First-principles data

Compound & Space group & Case & Method & Remark & Result \\
\hline
Mg3Al13 & Amm2 & Cd substituting for Mg (next to 10 Al and 2 Mg), 1 in 6 & DFT-PBEsol & - & DOS within ~0.4 eV of E$_{F}$ 0.358 states/eV per atom \\
ScAuIn$_{5}$ & No. 123 & - & DFT-r2SCAN & - & cell length a 4.726 angstrom; unit-cell edge length c 7.335 angstrom \\
Ta$_{4}$SnC$_{2}$P(11$\bar{2}$0) surface & No. 187 & 8.1 Å thick & vdW-DF2 & - & work function Φ 4.56 eV \\
Ca$_{3}$Ag$_{8}$ & No. 229 & - & PBEsol+D3(BJ) & - & computed HOMO-LUMO energy gap ΔE$_{HL}$ 0.000 eV \\
Zr$_{5}$GaSn$_{3}$ & No. 193 & point defect $\mathrm{Ta_{Zr}}$ (8-fold site), 1 out of 20 & r2SCAN+SOC & - & substitutional energy 0.98 eV \\
Mg$_{3}$CdSn$_{2}$O$_{8}$ & No. 44 & - & DD-PBE0 & - & computed maximum bandgap in the neighbourhood of the Fermi energy 4.723 eV; computed HOMO-LUMO energy gap ΔE$_{HL}$ 4.723 eV \\
Co$_{5}$NiB$_{2}$ & No. 5 & - & DFT-HSE06 & - & DOS within ~0.4 eV of E$_{F}$ 0.235 states/eV per atom; spin polarization near E$_{F}$ -20.84 %; largest atomic spin magnetic moment 2.036 Bohr magnetons \\
SrPtGe & No. 198 & - & DFT-HSE06 & - & DOS within ~0.4 eV of E$_{F}$ 0.198 states/eV per atom \\
SiN2 & Pa-3 & Ge substituting for Si, 1 in 8 & MACE-MPA-0 (machine-learned potential) & - & substitutional energy 2.69 eV \\
Al$_{2}$Ga$_{3}$N$_{3}$As$_{2}$ & No. 5 & - & PET-MAD-S 1.6 (machine-learned potential) & - & mean atomic volume 14.9 A^3/atom \\
TaFe$_{2}$Sn & No. 225 & neutral point defect $\mathrm{v_{Sn}}$, vs. pure elements, 32 atoms/cell & DFT-PBEsol & not the ground state & formation enthalpy 2.94 eV \\
Mg$_{4}$PtSi$_{2}$(11$\bar{2}$0) surface & No. 166 & 4.4 Å thick & DFT-r2SCAN & - & work function Φ 3.60 eV \\